Simulation summary

the transition state of the gas-phase ligand exchange RhCl3 + GeH4 → RhHCl2 + GeH3Cl, triplet path by ωB97X-D3(BJ) => length of the breaking Rh–Cl bond 2.35 Å, Mayer bond index of the breaking Rh···Cl bond 0.77, length of the breaking Ge–H bond 2.30 Å, Mayer bond index of the breaking Ge···H bond 0.07, d(Rh–H) of the forming bond 1.50 Å, Mayer bond order of the forming Rh-H bond 0.85